Computed values

- low-density amorphous InGaZnO4 (5.24 g/cm³), O atom (bonded to 2 In and 1 Zn; 3.81 Å from the defect) at interstitial H (charge +1; as a hydroxyl; nearest metals Ga at 2.5 Å, Ga at 2.6 Å, Zn at 2.6 Å, In at 2.7 Å and Ga at 2.9 Å): r2SCAN (remark: not checked against measurements; a learned potential made the glass; without the cell's charged background, about 0.2 eV higher per unit of positive charge; with the core hole its sign may differ) initial-state O 1s binding-energy shift (relative to its element's mean in the defect-free film) -0.27 eV, initial-state O 1s binding-energy shift (relative to the same atom without the defect) -0.01 eV